r2SCAN+rVV10 run on single Au atom adsorbed on the W(110) surface at a biaxial tensile strain of 1.5% finished: nearest-neighbour distance to W at the preferred adsorption site = 2.68 Å, zad − z_top(clean) at the lowest-energy site = 2.06 Å, QTAIM (Bader) charge at the minimum-energy site = -0.57 e, unsigned Hirshfeld spin moment of the adatom in its ground-state adsorption site = 0.00 μ_B
r2SCAN+rVV10 run on bare (0001)-oriented Ru, band of the bend of CH bonded to two C, Pt and Ru (mixed with the twist of CH2 bonded to C and Ru; the 3rd highest in wavenumber of 8 such; one mode per cell) at the reacting site after the step Pt(MeCp)Me3 → C9H15Pt* + H* (Pt(MeCp)Me3 dissociates at a C-H bond of the ring's methyl), 1.0 nm² per periodic cell (remark: the product may have lower forms) finished: participation of the named motion in the band = 67 %
optB88-vdW on rev-vdW-DF2 geometries run on bare hex-La₂O₃(0001), ordered monolayer of the phosphonic acid C18H39O3P (R-PO(OH)2 → RPO3H* + H*, R = octadecyl, H* on a surface anion), 3.74 × 10¹⁴ molecules/cm², 2 per cell (remark: not checked against measurements; protons moved, so the layer isn't quite the equation's product; includes a rearrangement of the surface) finished: per-molecule reaction energy ΔEr (from the uncoated surface and gaseous reactant, ΔEr < 0 favorable) = -5.63 eV
r2SCAN+rVV10 run on one HF molecule on free-standing graphene with a hexagonal pore made by removing one C6 ring, chemisorbed in dissociated form (remark: one such state, which may not be the lowest) finished: maximum atomic displacement in the sheet = 0.19 Å, net spin moment = 0.00 μ_B, size of the largest atomic magnetic moment antiparallel to the main moment, integrated over its PAW sphere = 0.58 μ_B, m_max in the PAW sphere = 0.59 μ_B